| Formula | System | Functional | Result |
|---|---|---|---|
| second intermediate in the aqueous oxidation of the Si-Ge bond of SiH(OH)2-GeH3 (a cluster model of SiGe) by H2O2 with F⁻ | 3 further explicit waters, etchant at 1 mol/L, its parts already together, multistep oxidation; at this point: with the bond broken and a new group on the center | ωB97M-V/SMD//B3LYP-D4 | net atomic charge of the silicon centre from intrinsic atomic orbitals 1.74 e; leaving Ge atom charge (IAO) -0.35 e; WBI(Si–F, new bond) 0.60 |
| third intermediate in the aqueous cleavage of the Si-Si bond of Si(OH)F-Si on an edge of a ten-atom cage cut from silicon and capped with H, as on a (100) face (a cluster model of silicon) by acid hydrolysis with H3O⁺ | 3 further explicit waters, etchant at 1 mol/L, associative path; at this point: with the bond broken and a new group on the center | ωB97M-V/SMD//B3LYP-D4 | net atomic charge of the silicon centre from intrinsic atomic orbitals 1.61 e; leaving Si atom charge (IAO) -0.38 e |
| second intermediate in the aqueous cleavage of the Si-Si bond of SiH(OH)-SiH2 in the ring SiH(OH)(SiH2)5 (a cluster model of amorphous silicon) by HF | 3 further explicit waters, etchant at 1 mol/L, associative path; at this point: with the bond broken and a new group on the center | ωB97M-V/SMD//B3LYP-D4 | net atomic charge of the silicon centre from intrinsic atomic orbitals 1.28 e; leaving Si atom charge (IAO) -0.28 e; WBI(Si–F, new bond) 0.60 |